{"formula": "AsH3 adsorbed on the clean Pd(111) surface", "case": "adsorbed as the whole molecule, 0.95 per square nanometre", "xc": "rev-vdW-DF2", "remark": "at best metastable, as a reacted form is lower in r2SCAN+rVV10", "closest bonding distance of adsorbate As to surface Pd [Å]": 2.59}